DFT results

FeBi2HfO6 [P21/c] was studied in r2SCAN+rVV10, where its electron effective mass m* equals 0.91 m_e.
Within r2SCAN, neutral Ir on the Sc site (Ir_Sc) (next to 4 Ir, 4 Pd and 6 Sc) in tetragonal IrPd₃Sc₄ [No. 123] (32-atom simulation cell) is found to have a mean outward NN displacement Δr around the defect of -0.025 Å and a greatest distance moved by any host atom of 0.481 Å.
Within mBEEF, a neutral vacancy on the Si sublattice (V_Si) (site 3 of 3) in a sheet of AsSi (36-atom simulation cell) is found to have a calculated maximum gap around the Fermi energy of 0.941 eV and a calculated HOMO-LUMO gap of 0.588 eV.
Within r2SCAN+D3(BJ), a neutral P vacancy (site 6 of 6) in Ga7P6Sb [R3m] (42-atom cell, from the pure elements) is found to have a formation enthalpy of 3.6 eV.
a trigonal BiKS₂(101̄0) slab [No. 164] (thickness t = 7.0 Å) was studied in sX-LDA, where its E_vac − E_VBM equals 5.7 eV.
monoclinic Ac₄Ag₃CuO₄S₃Se [No. 8] was studied in r2SCAN, where its cell volume per atom equals 20 Å3/atom.
Within HSE06, monoclinic As₂ClFMg₂O₈Pb₂ [No. 5] is found to have a formation enthalpy of -1.8 eV per atom.
Within HSE06, a neutral O interstitial in Ni6ZnAl8 [R-3] (60-atom cell) (remark: doubtful) is found to have a density of states within about 0.4 eV of the Fermi energy of 0.256 states/eV per atom.
Neutral Zn on the Ir site (Zn_Ir) in orthorhombic IrYZn [No. 63] (36-atom simulation cell) was studied in OFR2, where its density of states within about 0.4 eV of the Fermi energy equals 0.481 states/eV per atom.
a hexagonal CNb₂Si(112̄0) slab [No. 194] (thickness t = 6.4 Å) was studied in PET-OMAD-S (machine-learned potential), where its surface energy equals 2.6 J m-2.
an orthorhombic Hf₃InTi₂(010) slab [No. 65] (thickness t = 19.8 Å) was studied in r2SCAN+SOC, where its vacuum work function equals 4.0 eV.
Neutral Te on the S site (Te_S) in a sheet of Hf₃S₃Se₂Te (36-atom simulation cell) was studied in r2SCAN, where its EA equals 4.9 eV.
a trigonal Ba₂F₆Ni(101̄0) slab [No. 164] (thickness t = 9.9 Å) was studied in r2SCAN, where its net magnetization equals 0.2 μ_B/atom.
Within r2SCAN+SOC, orthorhombic Mo₂NbTa [No. 35] (remark: doubtful: it includes the strain energy of another functional's geometry) is found to have a formation enthalpy of -0.1 eV per atom.
hexagonal Co₃Ru [No. 187] was studied in PBEsol, where its density of states within about 0.4 eV of the Fermi energy equals 1.138 states/eV per atom, its degree of spin polarisation around EF equals -13.48 % and its largest single-site spin moment (m_max) equals 1.658 μB.
A neutral vacancy on the N sublattice (V_N) (next to 2 Al, 1 In and 3 Sc) in monoclinic AlInN₆Sc₄ [No. 6] (relative to the pure elements, supercell of 24 atoms) was studied in PET-MAD-S 1.6+D3(BJ) (machine-learned potential), where its formation enthalpy equals 3.7 eV.
A Ni-for-Pd substitution (Ni_Pd) (next to 4 Cr and 8 Pd) in tetragonal CrPd₆V [No. 123] (substitution level 1/24) was studied in PBEsol, where its unit cell dimension a equals 3.836 Å, its cell length c equals 7.619 Å, its average distance from the impurity site to the 12 nearest atoms equals 2.691 Å and its atomic volume change ΔΩ/Ω0 equals -0.909 %.
Within r2SCAN, monoclinic Al₃As₅Ga₂ [No. 8] (remark: doubtful) is found to have an electron effective mass m* of 0.34 m_e.
a rhombohedral Mg₄Se₅Zn(112̄0) slab [No. 160] (thickness t = 4.1 Å) was studied in N12-SX, where its E_vac − E_VBM equals 6.6 eV.
an orthorhombic CaH₄Pt(100) slab [No. 71] (thickness t = 3.9 Å) was studied in TM (remark: doubtful: it includes the strain energy of another functional's geometry), where its surface energy equals 0.5 J m-2.
A neutral Ga-on-Cu antisite in Au4CuGa2 [Pbam] (28-atom cell, from the pure elements) was studied in PET-OMAD-S (machine-learned potential), where its formation enthalpy equals -0.1 eV.
orthorhombic AlAs₃Ga₃Sb [No. 38] was studied in MACE-MPA-0 (machine-learned potential), where its cell volume per atom equals 25 Å3/atom.
Within r2SCAN, YAgIn5 [P4/mmm] is found to have a unit cell dimension a of 4.813 Å and a cell length c of 7.423 Å.
Within PBEsol, a neutral vacancy on the Ta sublattice (V_Ta) in tetragonal AlFe₂Ta [No. 123] (relative to the pure elements, supercell of 32 atoms) is found to have a formation enthalpy of 4.4 eV.
Within vdW-DF3-opt2, the (110) surface of HfIr2Zn [Fm-3m] (8.8 Å film) (remark: doubtful: it includes the strain energy of another functional's geometry) is found to have a surface energy of 2.3 J m-2.
Within r2SCAN, Hf substituting for Ca in BaCaZnIn [F-43m] (1 in 8) is found to have a unit cell dimension a of 7.954 Å, an average distance from the impurity site to the 8 nearest atoms of 3.012 Å and an atomic volume change ΔΩ/Ω0 of -1.082 %.
Neutral Au on the Sb site (Au_Sb) (site 3 of 3) in tetragonal AuLa₂Rh₃Sb₄ [No. 115] (relative to the pure elements, supercell of 30 atoms) was studied in r2SCAN, where its formation enthalpy equals 1.6 eV.
Within MS-PBEl, Ti5Cr2C2N5 [R3m] (remark: doubtful: it includes the strain energy of another functional's geometry) is found to have a formation enthalpy of -1.1 eV per atom.
a tetragonal AuRuTa(110) slab [No. 107] (thickness t = 11.7 Å) was studied in r2SCAN, where its mean nearest-neighbour (NN) spacing equals 2.600 Å, its film thickness t from the outermost nuclear positions equals 9.680 Å and its shortest interatomic distance equals 2.461 Å.
Within HSE12s+SOC, a trigonal HfNW(112̄0) slab [No. 156] (thickness t = 7.8 Å) is found to have a vacuum work function of 3.3 eV.
Ti2Cr2CN3 [R-3m] was studied in r2SCAN+rVV10, where its density of states within about 0.4 eV of the Fermi energy equals 0.490 states/eV per atom, its degree of spin polarisation around EF equals 39.27 % and its largest single-site spin moment (m_max) equals 2.344 μB.
Ni substituting for Fe (next to 8 Fe) in Fe5Al [C2/m] (1 in 20) was studied in r2SCAN, where its ΔE_sub equals 0.2 eV.